Computed values

At the r2SCAN-D4//ωB97X-D3(BJ) level, the gas-phase dissociation SnH(OMe)2 → Sn(OMe)2 + H (remark: not checked against measurements) shows a bond dissociation energy at 0 K of 1.02 eV.
At the ωB97M-V//ωB97X-D3(BJ) level, the gas-phase dissociation CH2OMe → OCH3 + CH2 (parent molecule: methoxymethyl radical) (remark: not checked against measurements) shows a bond dissociation energy at 0 K of 4.15 eV.
At the r2SCAN-D4//ωB97X-D3(BJ) level, gas-phase NBr<sub>3</sub> fragmenting into NBr<sub>2</sub> and atomic bromine (remark: not checked against measurements) shows a bond dissociation energy at 0 K of 1.03 eV.
According to PBE0-D3(BJ)//ωB97X-D3(BJ), the gas-phase dissociation TiMeF3 → TiMeF2 + F (remark: not checked against measurements) has a bond dissociation energy at 0 K of 5.90 eV.
According to ωB97M-V//ωB97X-D3(BJ), the loss of one Rh atom from Rh(SiH<sub>3</sub>) to give SiH<sub>3</sub> in the gas phase (remark: not checked against measurements; a ground state's spin is unsure; an atom's spin-orbit lowering may be too small) has a bond dissociation energy at 0 K of 2.92 eV.
At the ωB97M-V//ωB97X-D3(BJ) level, the gas-phase dissociation TaCl2Br2 → TaCl2Br + Br (remark: not checked against measurements; a ground state's spin is unsure) shows a bond dissociation energy at 0 K of 3.70 eV.
At the B2GP-PLYP-D3(BJ)//ωB97X-D3(BJ) level, gas-phase MnH<sub>2</sub> fragmenting into MnH and atomic hydrogen (remark: not checked against measurements; a ground state's spin is unsure) shows a bond dissociation energy at 0 K of 2.92 eV.
According to CCSD(T)//ωB97X-D3(BJ), the gas-phase dissociation SiHCl2I → SiHCl2 + I (remark: not checked against measurements) has a bond dissociation energy at 0 K of 3.11 eV.
At the r2SCAN-D4//ωB97X-D3(BJ) level, the gas-phase dissociation AlMe(SMe) → Al(SMe) + CH3 (remark: not checked against measurements) shows a bond dissociation energy at 0 K of 1.85 eV.
At the B2GP-PLYP-D3(BJ)//ωB97X-D3(BJ) level, gas-phase HSCH<sub>2</sub>CH<sub>2</sub>SH fragmenting into HSCH<sub>2</sub>CH<sub>2</sub>S and atomic hydrogen (parent molecule: 1,2-ethanedithiol) (remark: not checked against measurements) shows a bond dissociation energy at 0 K of 3.57 eV.
At the PBE0-D3(BJ)//ωB97X-D3(BJ) level, the gas-phase dissociation B(O)H → BH + O (remark: not checked against measurements) shows a bond dissociation energy at 0 K of 9.61 eV.
At the PBE0-D3(BJ)//ωB97X-D3(BJ) level, the gas-phase dissociation CoOCl → CoO + Cl (remark: not checked against measurements) shows a bond dissociation energy at 0 K of 4.13 eV.
According to PBE0-D3(BJ)//ωB97X-D3(BJ), the gas-phase dissociation SbHMe2 → SbMe2 + H (remark: not checked against measurements) has a bond dissociation energy at 0 K of 2.71 eV.
At the PBE0-D3(BJ)//ωB97X-D3(BJ) level, the gas-phase dissociation HfPh(OMe)3 → Hf(OMe)3 + Ph (remark: not checked against measurements) shows a bond dissociation energy at 0 K of 3.72 eV.
According to B2GP-PLYP-D3(BJ)//ωB97X-D3(BJ), the gas-phase dissociation SiH(OSiH3) → Si(OSiH3) + H (remark: not checked against measurements) has a bond dissociation energy at 0 K of 3.04 eV.
At the ωB97M-V//ωB97X-D3(BJ) level, the gas-phase dissociation SiH3(NH2) → SiH2(NH2) + H (remark: not checked against measurements) shows a bond dissociation energy at 0 K of 3.86 eV.
At the r2SCAN-D4//ωB97X-D3(BJ) level, the gas-phase dissociation ZnMe2(SMe2) → ZnMe2 + Me2S (remark: not checked against measurements) shows a bond dissociation energy at 0 K of 0.26 eV.
According to r2SCAN-D4//ωB97X-D3(BJ), the gas-phase dissociation Zn(allyl)2 → Zn(allyl) + allyl (remark: not checked against measurements) has a bond dissociation energy at 0 K of 2.05 eV.
According to PBE0-D3(BJ)//ωB97X-D3(BJ), C<sub>3</sub>F<sub>3</sub>(g) dissociating to CF<sub>2</sub>C(g) and CF(g) (parent molecule: trifluoropropargyl radical) (remark: not checked against measurements) has a bond dissociation energy at 0 K of 5.76 eV.
At the r2SCAN-D4//ωB97X-D3(BJ) level, gas-phase SeO<sub>2</sub>F<sub>2</sub> fragmenting into SeOF<sub>2</sub> and atomic oxygen (remark: not checked against measurements) shows a bond dissociation energy at 0 K of 2.25 eV.
At the CCSD(T)//ωB97X-D3(BJ) level, the gas-phase dissociation Rh(CO)(N2) → Rh(N2) + CO (remark: not checked against measurements; some of this molecule's thresholds have a large triples correction) shows a bond dissociation energy at 0 K of 2.15 eV.
At the r2SCAN-D4//ωB97X-D3(BJ) level, the gas-phase dissociation HfCp(NH2)3 → HfCp(NH2)2 + NH2 (remark: not checked against measurements) shows a bond dissociation energy at 0 K of 4.18 eV.
According to B2GP-PLYP-D3(BJ)//ωB97X-D3(BJ), gas-phase CFCl<sub>3</sub> fragmenting into CFCl<sub>2</sub> and atomic chlorine (remark: not checked against measurements) has a bond dissociation energy at 0 K of 3.08 eV.
According to PBE0-D3(BJ)//ωB97X-D3(BJ), the gas-phase dissociation GeMe3(acac) → GeMe3 + acac (acac: acetylacetonato) (remark: not checked against measurements) has a bond dissociation energy at 0 K of 3.21 eV.
At the CCSD(T)//ωB97X-D3(BJ) level, the loss of one Si atom from Si(NC<sub>4</sub>H<sub>8</sub>) to give NC<sub>4</sub>H<sub>8</sub> in the gas phase (ligand: pyrrolidino) (remark: not checked against measurements) shows a bond dissociation energy at 0 K of 3.90 eV.
At the r2SCAN-D4//ωB97X-D3(BJ) level, gas-phase SiHF<sub>2</sub>Cl fragmenting into SiHFCl and atomic fluorine (remark: not checked against measurements) shows a bond dissociation energy at 0 K of 6.66 eV.
According to r2SCAN-D4//ωB97X-D3(BJ), the gas-phase dissociation AlF3(SMe2) → AlF3 + Me2S (remark: not checked against measurements) has a bond dissociation energy at 0 K of 1.36 eV.
According to r2SCAN-D4//ωB97X-D3(BJ), the reaction SrS(g) → Sr(g) + S(g) (remark: not checked against measurements) has a bond dissociation energy at 0 K of 4.01 eV.
According to PBE0-D3(BJ)//ωB97X-D3(BJ), the gas-phase dissociation Mo(CO)3(CNMe) → Mo(CO)2(CNMe) + CO (CNMe: methyl isocyanide) (remark: not checked against measurements) has a bond dissociation energy at 0 K of 1.93 eV.
According to B2GP-PLYP-D3(BJ)//ωB97X-D3(BJ), NbO(OH)(g) dissociating to NbO(g) and OH(g) (remark: not checked against measurements) has a bond dissociation energy at 0 K of 4.68 eV.
At the B2GP-PLYP-D3(BJ)//ωB97X-D3(BJ) level, the gas-phase dissociation TiCl3(StBu) → TiCl2(StBu) + Cl (remark: not checked against measurements) shows a bond dissociation energy at 0 K of 4.21 eV.
According to ωB97M-V//ωB97X-D3(BJ), the gas-phase dissociation AlH(nPr) → Al(nPr) + H (remark: not checked against measurements) has a bond dissociation energy at 0 K of 1.90 eV.